{"formula": "NiAuAg2", "sg": "R3m", "xc": "EAM (force field)", "V/N [Å³ per atom]": 15.8}